{"compound": "C-type yttrium(III) oxide", "system": "H_i-Si_Y complex, charge +1, spin 1/2, on the Y site with 6 O at a mean 2.28 Å, about C1 symmetry, nucleus: O with 1 Si at 1.67 Å and 3 Y at 2.36 to 2.54 Å, 1.67 Å from the atom with the most spin", "method": "DFT-HSE06", "remark": "this charge is never the stable one", "¹⁷O principal hyperfine coupling constant (smallest in magnitude) [MHz]": -42.2, "oxygen-17 hyperfine interaction tensor eigenvalue with the middle absolute value [MHz]": -42.8, "¹⁷O principal hyperfine coupling constant (largest in magnitude) [MHz]": -73.7, "core-polarization contribution to the ¹⁷O isotropic hyperfine coupling constant [MHz]": 7.58}